{"compound": "one Sn atom on free-standing monolayer 1H-WSe2 with a vacancy of one W and three of its Se neighbours (cut from the upper face)", "system": "at the transition state for passing through", "method": "r2SCAN+rVV10", "height above the sheet's mid-plane [Å]": -1.23, "Bader charge of Sn [e]": 0.60, "Hirshfeld moment of Sn [μB]": 0.00, "net spin moment [μB]": 0, "shortest Sn-Se distance [Å]": 2.57, "shortest Sn-W distance [Å]": 2.64}
{"compound": "InGaZnO4 in the amorphous state", "system": "O atom (bonded to 1 In, 2 Ga and 1 Zn; 2.91 Å from the defect) at an O vacancy (charge +2; the missing O was bonded to 2 In and 1 Ga; nearest metals Ga at 2.4 Å, In at 2.5 Å, In at 2.5 Å, Ga at 3.0 Å and Zn at 3.1 Å)", "method": "HSE06 on r2SCAN geometries", "remark": "such values missed their lab check; a learned potential made the glass", "quadrupole coupling C_Q of ¹⁷O [MHz]": 2.73}
{"compound": "2H-moly disulfide", "space_group": "P63/mmc", "system": "(Cl_S–H_i) defect complex, 2H polytype, at the measured lattice, charge 0, Cs symmetry, atom: the defect's H, with 1 Mo and 1 Cl as neighbours", "method": "DFT-r2SCAN", "bond angle Mo-H-Cl [degrees]": 157}
{"compound": "VSi2", "space_group": "P6222", "system": "Al on Si's site", "method": "DFT-r2SCAN", "relaxation volume (243-site supercell) [Å³]": 3.1, "distance from the defect atom to the nearest Si atom [Å]": 2.49, "Bader charge of the Al defect atom [e]": 1.60}
{"compound": "polar orthorhombic ZrO2(001) thin film (space group Pca2_1) with cobalt-terminated CoSi2(001) top and bottom electrodes shorted together", "system": "8 cation planes thick, fluorite-type CoSi2 strained to fit the film, abrupt single-domain model, polarization counted from cubic fluorite, planes counted from the interface that the polarization points away from", "method": "r2SCAN+rVV10", "remark": "not checked against measurements", "out-of-plane polar cation-anion offset in cation plane 2 [Å]": 0.36, "out-of-plane polar cation-anion offset in cation plane 3 [Å]": 0.36, "out-of-plane polar cation-anion offset in cation plane 4 [Å]": 0.37, "out-of-plane polar cation-anion offset in cation plane 5 [Å]": 0.37, "out-of-plane polar cation-anion offset in cation plane 6 [Å]": 0.38, "out-of-plane polar cation-anion offset in cation plane 7 [Å]": 0.40}
{"compound": "reaction AlH2(Me-amd)* → AlH(Me-amd)* + H* on Ir(111)", "system": "Me-amd: N,N'-dimethylacetamidinate", "method": "harmonic transition-state theory on RPBE//rev-vdW-DF2", "remark": "a bond is so stretched that an adsorbate may be little more than its pieces", "log10 of the forward rate constant in s⁻¹ (200 °C)": 12.5, "log10 of the forward rate constant in s⁻¹ (300 °C)": 12.7, "log10 of the forward rate constant in s⁻¹ (400 °C)": 12.8, "log10 of the backward rate constant in s⁻¹ (300 °C, per site at unit coverages)": 12.7}
{"compound": "solid Zr(C5H4SiMe3)(C7H7) (C5H4SiMe3 has SMILES C[Si](C)(C)c1cc[cH-]c1, C7H7 has SMILES C1=CC=C[CH-]C=C1)", "system": "molecular crystal in the P21/c structure, primitive cell of 4 formula units", "method": "PBE0-D4//rev-vdW-DF2", "remark": "the same calculation in rev-vdW-DF2 missed its lab check on differences between like compounds; melting and decomposition are ignored; this method overstates metal-organics' vapor pressures, on average over tenfold", "log10 of the vapor pressure in Pa (25 °C)": 0.1, "log10 of the vapor pressure in Pa (75 °C)": 2.5, "log10 of the vapor pressure in Pa (125 °C)": 4.3, "log10 of the vapor pressure in Pa (175 °C)": 5.6, "sublimation temperature at a vapor pressure of 1 Torr [K]": 340}
{"compound": "cubic indium monoarsenide", "space_group": "F-43m", "system": "point defect Ta_i", "method": "r2SCAN+rVV10 with HSE06 band edges", "remark": "a lower state may be missing; spin-orbit coupling matters here, and is left out; less sure for a partly filled d or f shell; an unsure finite-size correction; this method missed its lab check", "transition level above valence band (+4/+3) [eV]": 0.38, "transition level below conduction band (+4/+3) [eV]": 0.04}